First-principles data

When an ordered monolayer of the phosphonic acid C2H7O3P (R-PO(OH)2 → RPO3H* + ½ H2, R = ethyl) on clean copper (100) surface (3.94 molecules/nm², 1 per cell) is calculated with r²SCAN+rVV10 on rev-vdW-DF2 geometries (remark: not checked against measurements), the grafting energy per molecule from the vapour onto the ungrafted surface (favourable when negative) is -2.06 eV and the work function of the surface without the monolayer is 4.66 eV.